First-principles data

With transition-state theory on optB88-vdW//r2SCAN+rVV10, we obtain for the reaction Co(C5H5)* + H2 → CoH(C5H5)* + H* (with that H on an atom that held the fragment) on methylated amorphous SiO2 (a model of SiOCH), with 2.8 Si-CH3 and 1.4 OH per nm², carrying the product of O-H* + CoCp2 → O-Co(C5H5)* + CpH (1.45 nm² cell, gas at 10 Pa) (remark: not checked against measurements; a spin crossing wasn't calculated; one patch of a glass that a learned potential made; the precursor's own reaction is doubtful; the product can fall back, so it assumes a further step that takes 1 s; the slab may have a lower form; with estimated vibrations) a log10 of the net rate per site in s⁻¹ at 150 °C, ignoring competing reactions of -12.3, a log10 of the net rate per site in s⁻¹ at 250 °C, ignoring competing reactions of -12.2, a log10 of the net rate per site in s⁻¹ at 350 °C, ignoring competing reactions of -12.1 and a log10 of the net rate per site in s⁻¹ at 450 °C, ignoring competing reactions of -12.1.

Calculations on the reaction N-H* + HfCp(NMe2)3 → N-Hf(C5H5)(NMe2)2* + HNMe2 (HfCp(NMe2)3 = (cyclopentadienyl)tris(dimethylamido)hafnium) on NH/TiN(111) (1 ML, adsorbed at the next-layer N sites) (0.93 nm² cell, gas at 10 Pa) with transition-state theory on optB88-vdW//r2SCAN+rVV10 (remark: r2SCAN+rVV10 missed its lab check on sticking probabilities; a higher saddle may lie on the way; crowded by its periodic images; the saddle covers only part of the step) yield a log10 of the net rate per site in s⁻¹ at 150 °C, ignoring competing reactions of -14.3, a log10 of the net rate per site in s⁻¹ at 250 °C, ignoring competing reactions of -12.7, a log10 of the net rate per site in s⁻¹ at 350 °C, ignoring competing reactions of -11.5 and a log10 of the net rate per site in s⁻¹ at 450 °C, ignoring competing reactions of -10.7.

With transition-state theory on optB88-vdW//r2SCAN+rVV10, we obtain for the reaction C2H5S* → C2H5* + S* at a full inhibitor layer of ethanethiol (bound by EtSH → C2H5S* + ½ H2; 6.3 per nm²) on bare ruthenium(0001) (1.57 nm² cell) (remark: r2SCAN+rVV10 missed its lab check on layers' densities and losses; its electronic state is in doubt; the loss may only thin the layer; the product can fall back, so it assumes a further step that takes 1 s; the products may lie far above their lowest places; with estimated vibrations) a log10 of the net rate per site in s⁻¹ at 150 °C, ignoring competing reactions of 0.2, a log10 of the net rate per site in s⁻¹ at 250 °C, ignoring competing reactions of 0.1, a log10 of the net rate per site in s⁻¹ at 350 °C, ignoring competing reactions of 0.0 and a log10 of the net rate per site in s⁻¹ at 450 °C, ignoring competing reactions of 0.0.

With transition-state theory on rev-vdW-DF2//r2SCAN+rVV10, we obtain for the reaction Mo(NtBu)2(NMe2)* + H2 → MoH(NtBu)(NHtBu)(NMe2)* (with further changes of bonds) on amorphous TiO2 (4.1 OH per nm²) with Mo(NtBu)2(NMe2)2 chemisorbed at a surface O-H site as O-Mo(NtBu)2(NMe2)* after loss of one dimethylamine molecule (1.46 nm² cell, gas at 10 Pa) (remark: not checked against measurements; one patch of a glass that a learned potential made; other bonds change too; the precursor's own reaction is doubtful; the product can fall back, so it assumes a further step that takes 1 s; with estimated vibrations) a log10 of the net rate per site in s⁻¹ at 150 °C, ignoring competing reactions of -4.8, a log10 of the net rate per site in s⁻¹ at 250 °C, ignoring competing reactions of -4.8, a log10 of the net rate per site in s⁻¹ at 350 °C, ignoring competing reactions of -5.9 and a log10 of the net rate per site in s⁻¹ at 450 °C, ignoring competing reactions of -6.7.